First-principles data

| Formula | System | Method | d(B–Ge) at the TS (bond formed) [angstrom] | d(Cl–Ge) at the TS (bond formed) [angstrom] | TS bond length of the B–Cl bond that is cleaved [angstrom] | Minimum possible magnitude of the imaginary frequency at the saddle point [cm^-1] |
|---|---|---|---|---|---|---|
| clean (111) surface of germanium in its 2×2 adatom reconstruction | reaction BCl3(g) → BCl2* + Cl* (dissociative adsorption; BCl2 goes to the Ge rest atom and Cl to the Ge adatom) at an adatom and the nearest rest atom (bare Ge and bare Ge), periodic surface cell, 1.66 nm² | r2SCAN+rVV10 | 2.08 | 2.36 | 2.47 | 157 |